Co3Ni2Ag (P-6m2), (11-20) slab, film thickness 5.1 Å
functional: HISS
remark: doubtful: it includes the strain energy of another functional's geometry
surface energy per unit area: 1.15 J m⁻²

Nb4RuRhAl6 (P-3m1)
functional: SCAN
E_form: -0.66 eV per atom

InSbTe3 (Pnma), free-standing 2D crystal, 3 layers thick
functional: r2SCAN+D3(BJ)
average nearest-neighbor distance: 2.822 Å
vertical height h between the lowest and highest atoms: 20.23 Å
mean layer spacing: 7.339 Å

CrIr (P-6m2), (11-20) slab, film thickness 6.6 Å
functional: TM
surface energy per unit area: 3.73 J m⁻²

FePt8 (I4/mmm), (110) slab, film thickness 11.7 Å
functional: DFT (r2SCAN)
net magnetic moment μ: 0.63 μB per atom

NbW3 (Fm-3m)
functional: DFT (PBEsol)
C44: 115.8 GPa
isotropic Poisson ratio (VRH): 0.304
longitudinal wave speed cL in a polycrystal: 5.259 km s⁻¹
aggregate shear-wave velocity VS: 2.793 km s⁻¹
ΘD (elastic): 368.4 K

Pt3AgCu8 (Pmmm), substitutional palladium impurity at the platinum site (next to 12 Cu), 1 in every 12 substituted
functional: PET-OMat-S (machine-learned potential)
substitutional energy: 0.13 eV

FeGeOSe (Pca2_1), free-standing 2D crystal, 1L
functional: rVV10
remark: not the ground state
largest local magnetic moment (spin contribution): 3.248 Bohr magnetons

Sr3Ag8In3 (C2/m), substitutional tin impurity at the indium site (next to 6 Ag and 2 In), 1 in every 6 substituted
functional: r2SCAN+D3(BJ)
remark: doubtful: it includes the strain energy of another functional's geometry
substitutional energy: 0.06 eV

MgSc5Se6 (C2/m)
functional: DFT (PBEsol)
electronic DOS in a window of about ±0.4 eV centered on the Fermi energy: 0.540 states/eV per atom

Ag3Cu2 (P4mm), (110) surface, 4.0 Å film
functional: DFT (r2SCAN)
surface energy per unit area: 1.17 J m⁻²

SnTeS4, substitutional bismuth impurity at the tin site in a sheet, 1 in every 12 substituted
functional: r2SCAN+rVV10
remark: doubtful
net magnetic moment of the simulation cell (spin only): 1 Bohr magnetons

Hf6GaP2 (P-62m)
functional: SevenNet-0 (machine-learned potential)
average volume per atom: 18.7 Å³ per atom

Pb2O3 (R-3), (11-20) slab, film thickness 5.8 Å
functional: DFT (LDA)
EA: 4.93 eV

Y3RuAl3Sn2 (P-62m)
functional: PET-MAD-S 1.6 (machine-learned potential)
C44: 72.68 GPa
isotropic Poisson ratio (VRH): 0.218
longitudinal wave speed cL in a polycrystal: 5.040 km s⁻¹
aggregate shear-wave velocity VS: 3.025 km s⁻¹
ΘD (elastic): 355.6 K

Ta2NbAl2 (P4/mbm)
functional: DFT (PBEsol)
electronic DOS in a window of about ±0.2 eV centered on the Fermi energy: 0.346 states/eV per atom
Hill shear modulus: 106.9 GPa
VRH Young's modulus: 267.1 GPa
C11: 299.1 GPa
C12: 120.0 GPa
C13: 124.1 GPa

Sc6ZnAl5 (Cmmm), (010) slab, film thickness 21.2 Å
functional: r2SCAN+D3(BJ)
WF: 3.81 eV

SrLaTeSe (R3m), (11-20) slab, film thickness 8.8 Å
functional: DFT (r2SCAN)
WF: 2.47 eV

Ba4Mg4PbGe3 (I4mm)
functional: DFT (r2SCAN)
electronic DOS in a window of about ±0.4 eV centered on the Fermi energy: 0.126 states/eV per atom
Hill shear modulus: 23.70 GPa
VRH Young's modulus: 57.63 GPa
enthalpy of mixing ΔH_mix from the P4/nmm end members BaMgPb and BaMgGe: 14.18 meV atom⁻¹
isotropic Poisson ratio (VRH): 0.216
longitudinal wave speed cL in a polycrystal: 3.648 km s⁻¹

TlCl (Fm-3m), (110) slab, film thickness 11.2 Å
functional: DFT (PBEsol)
EA: 3.31 eV

YAg2In, film, in (110) orientation,, about 10 Å thick, with gold in place of the outermost silver
functional: hybrid DFT (HSE06)
electronic DOS in a window of about ±0.2 eV centered on the Fermi energy: 0.360 states/eV per atom

In4Al2P5Sb (P1), neutral vacant indium site (site 3 of 4), 48-atom cell, chemical potentials of the pure elements
functional: PET-OMAD-S (machine-learned potential)
formation energy E_f: 3.69 eV

Sr2MnWO6 (P2_1/c), neutral vacant strontium site, supercell size: 40 atoms
functional: HSE12
remark: not the ground state
calculated largest energy gap near the Fermi level: 1.136 eV
calculated energy gap between occupied and unoccupied states: 0.000 eV
net magnetic moment of the simulation cell (spin only): 18 Bohr magnetons
largest local magnetic moment (spin contribution): 4.340 Bohr magnetons

cubic BaMoO3, substitutional cesium impurity at the barium site, 1 in every 8 substituted
functional: hybrid DFT (HSE06)
electronic DOS in a window of about ±0.4 eV centered on the Fermi energy: 0.298 states/eV per atom